DFT results

[PET-OMat-S (machine-learned potential)] Sc₆GeSe₂S₃ (C2/m): mean atomic volume = 19.3 Å³ per atom
[PBEsol] AlIn₃S₄ (Pm): aggregate shear-wave velocity V_S = 2.135 km/s, Debye characteristic temperature from elastic data = 249.9 K